Simulation summary

rev-vdW-DF2 gives the reaction Rh(cod)(Cp)* → Rh(Cp)* + cod* on Rh(111) precovered with 7.6 O per nm² (1.57 nm² cell, cod: 1,5-cyclooctadiene) (remark: this method missed its lab check on clean surfaces' barriers; the layer has a lower arrangement that the search missed; the saddle has no imaginary mode on a rigid slab; the search may have missed a lower arrangement of the layer; DFT didn't follow the whole path; the clean surface's value is doubtful) a difference in gas-referenced transition-state energy between the covered and clean surfaces (covered − clean) of 0.38 eV.
RPBE//rev-vdW-DF2 gives the reaction CH3OH* → CH3* + OH* on Ru(10-15) precovered with 1.8 acac per nm² (1.69 nm² cell, acac: acetylacetonate) (remark: the barrier may be too high, as the path starts above the reactants' lowest state; the clean surface was searched harder than the layer; the clean surface's cell may differ in width) a difference in gas-referenced transition-state energy between the covered and clean surfaces (covered − clean) of 0.49 eV.
optB88-vdW//rev-vdW-DF2 predicts that Ir(CH$_{2}$CHCH$_{2}$)$_{3}$* → Ir(CH$_{2}$CHCH$_{2}$)$_{2}$(CH$_{2}$CCH$_{2}$)* + H* on Ir(111) precovered with 5.6 NH/nm² (in-plane cell area 1.61 nm²) (remark: the same calculation in rev-vdW-DF2 missed its lab check on clean surfaces' barriers; the layer has a lower arrangement that the search missed; the search may have missed a lower arrangement of the layer; it binds differently on the clean surface) has a difference in gas-referenced transition-state energy between the covered and clean surfaces (covered − clean) of 1.08 eV.
RPBE//rev-vdW-DF2 gives the reaction SiH$_{3}$N(CH$_{3}$)$_{2}$* → N(CH$_{3}$)$_{2}$* + SiH$_{3}$* on Co/Si-terminated CoSi(100) precovered with 8.5 Cl per nm² (in-plane cell area 1.17 nm²) (remark: the surface itself rearranges; the layer rearranges into a higher form than its reference, and a lower one may exist; a lower path, on which other bonds change too, may exist; only an estimate, as no saddle converged; it binds differently on the clean surface) a difference in gas-referenced transition-state energy between the covered and clean surfaces (covered − clean) of 5.41 eV.